compound	symmetry	functional	result
Fr2VI5	Fmm2	HSE06	sizes of the largest moments within atomic spheres (V) 1.95 μB
TaRuSe4	Pmn21	HSE06	sizes of the largest moments within atomic spheres (Ru) 0.64 μB